(110) CoPtCu surface in P4mm, 7.6 Å slab; PBEsol; work function: 5.18 eV
BaRu₂As₂, thin film exposing the (101) face, thickness t ≈ 8 Å (ordered-cell indices); PBEsol; work function: 4.23 eV
(311) alpha-Po surface, 6.0 Å slab; r²SCAN; work function: 4.67 eV
(001) TaRh₂ surface in Cmcm, 9.7 Å slab; r2SCAN+D3(BJ)-ATM+SOC; work function: 4.65 eV
(311) fcc Ag surface, 8.6 Å slab; HISS; work function: 4.07 eV [observed: Ag (Fm-3m): work function = 4.3 eV (approximate)]
(110) TiVMoCo surface in F-43m, 10.5 Å slab; HSE06; work function: 4.64 eV
(010) Ba₃Zn₄Ge₂ surface in C2/m, 6.6 Å slab; r2SCAN+SOC; work function: 2.94 eV
TiRu₂Ni₃Al₄, thin film exposing the (110) face, approx. thickness 8 Å, Pt instead of the outermost Al; HSE12s; work function: 4.98 eV
Ca₃IrAl₃Si₂, thin film exposing the (10-10) face, thickness t ≈ 12 Å (ordered-cell indices); LDA; work function: 3.15 eV
TaRu, thin film exposing the (010) face, approx. thickness 10 Å, Cu instead of the outermost Ru; HSE12s; work function: 4.62 eV
(11-20) ZnNbF₆ surface in P312, 7.5 Å slab; HSEsol; work function: 5.31 eV
(110) Sc₂RuBi surface in P4/mmm, 9.2 Å slab; LDA; work function: 4.24 eV